Computed values

At the r2SCAN meta-GGA level, Ra₂SnO₄ (space group I4/mmm) shows a mean surface energy of the equilibrium shape of 0.68 J/m², a share of the equilibrium shape on its main form of face of 52 %, a flatness of the equilibrium shape of 2.07 and an elongation of the equilibrium shape of 1. At the r2SCAN meta-GGA level, Ba₅LaTh₂₅P₃₂ (space group P3m1) shows a net moment of 0.00 μB per atom. According to r2SCAN meta-GGA, Zr₃Au₄Sn₄ (space group P4̄3m) has a volume of 24.3 Å³ per atom. According to r2SCAN meta-GGA, Ti₃O (space group Pmma) has a shear modulus of 100 GPa and a Young's modulus of 246 GPa. At the r2SCAN, against HSE06's band edges level, magnesium on the scandium site (Mg(Sc)) in wolframite-type scandium tantalate shows a defect's acceptor level, above the valence-band top of 1.03 eV. According to HSE06 hybrid DFT, ordered InAs₀.₂₅P₀.₇₅ (space group P4̄3m) has a calculated band gap of 1.15 eV. At the r2SCAN meta-GGA level, Al₈SnO₁₄ (space group C2/m) shows a shear modulus of 84 GPa and a Young's modulus of 208 GPa. According to r2SCAN meta-GGA, ScCu₄Cd (space group F4̄3m) has a bulk modulus of 126 GPa. At the RPBE level, Ni2In3 (space group P-3m1) (slab: large) shows an adsorption energy of H by RPBE of -0.22 eV. According to r2SCAN+U, YCu₃Ti₄O₁₂ (space group Im3̄) has a shear modulus of 108 GPa and a Young's modulus of 281 GPa. According to r2SCAN+rVV10, against HSE06's band edges, silicon on the phosphorus site (Si(P)) in alpha′-tetraphosphorus triselenide (space group Pnma) has a defect's deepest level, from the nearer band edge of 0.88 eV, a defect's donor level, below the conduction-band bottom of 1.90 eV and a dopant acceptor level above the valence-band top of 1.76 eV. At the an optimally tuned hybrid with spin-orbit coupling level, Zn9B2N8 (space group P213) shows a calculated band gap of 1.75 eV.